Computed values

pristine (001) facet of C54-type TiSi2, O atom (bonded to 2 Si and Ti of the surface) of reacted O2 (split into 2 × O (on Si and Ti)), coverage 0.64 per nm² by r2SCAN ΔSCF on r2SCAN+rVV10 geometries (remark: not checked against measurements; the thin slab distorts; the surface is metastable, as it has a lower form; other products may be lower) → ΔBE(O 1s) vs. O bonded to 2 H in gas-phase H2O, after adding the work function Φ of the adsorbate-free surface -4.71 eV, initial-state O 1s binding energy shift (vs. O bound to 2 H in gaseous H2O, work function of the adsorbate-free surface added) 0.43 eV, relaxation contribution to the O 1s chemical shift relative to O bonded to 2 H in the free H2O molecule, after addition of the adsorbate-free substrate's work function -5.14 eV